First-principles data

MACE-MPA-0 (machine-learned potential) run on strontium platinum phosphide SrPt3P (I4mm) finished: lowest zone-centre optic mode frequency (negative when imaginary) = 74.58 cm-1
HISS run on Hf2FePd9 intermetallic (P-3m1) (remark: not the ground state) finished: DOS within ~0.4 eV of EF = 0.152 states/eV per atom, near-EF spin polarization = -5.70 %, largest atomic spin magnetic moment = 4.034 Bohr magnetons, alloy formation enthalpy from the Pm-3m parent compounds FePd3 and HfPd3 = -26.37 meV/atom
r2SCAN run on rubidium tantalum chloride Rb2TaCl6 (Fm-3m) finished: DOS within ~0.2 eV of EF = 1.094 states/eV per atom
PBEsol run on TaCoCu4 (F-43m) finished: lowest zone-centre optic mode frequency (negative when imaginary) = 80.01 cm-1
DD-r2SCANH run on wurtzite GaN (P63mc), +2% biaxial strain in the (10-10) plane, other dimensions held finished: calculated minimum direct band gap = 3.090 eV [observed: unstrained GaN (P63mc): band gap 3.4 eV (bulk)]
PET-OMat-S (machine-learned potential) run on vanadium platinum germanide VPtGe (P21/m) finished: ΔEf = -0.41 eV per atom
optB88-vdW run on monoclinic CaC2-III finished: calculated bandgap = 2.19 eV
r2SCAN run on ScCdAg2 (P4mm) finished: resistivity ρ at 300 K = 21.4 uOhm cm
PBEsol run on Lu4N2TeSSe (Cm) finished: bulk modulus K = 74 GPa
SevenNet-l3i5 (machine-learned potential) run on hafnium titanium tin oxide HfTiSnO6 (P312) finished: transverse elastic wave velocity in the polycrystal = 3.670 km s⁻¹, θD^el = 535.9 K
PBEsol run on rubidium potassium sodium chloride RbK2NaCl4 (P2/m) finished: average volume per atom = 29.7 Å3/atom
LDA+SOC run on CoPdNi2 intermetallic (R3m) finished: DOS within ~0.2 eV of EF = 1.357 states/eV per atom, largest atomic spin magnetic moment = 1.735 Bohr magnetons, maximum absolute m_orb over all atomic sites = 0.086 Bohr magnetons
PET-MAD-S 1.6 (machine-learned potential) run on BaSiSe3 (C2/m) finished: ΔEf = -1.34 eV per atom
r2SCAN+rVV10 run on tantalum oxide Ta2O5 (Pmmn), +1.6% biaxial strain in the (100) plane finished: calculated bandgap = 3.04 eV [observed: unstrained Ta2O5 (phase not stated): band gap 4.2 eV (300 K)]
PBEsol run on gold indium antimonide Au2In2Sb (P-3m1), -4.5% uniaxial strain along [11-20] finished: lowest zone-centre optic mode frequency (negative when imaginary) = 50.73 cm-1
rev-vdW-DF2 run on HfZrLi2 intermetallic (P4mm), on the lattice of HfZrAg2 finished: DOS within ~0.2 eV of EF = 0.756 states/eV per atom, average band velocity magnitude at EF = 3.562 10⁵ m/s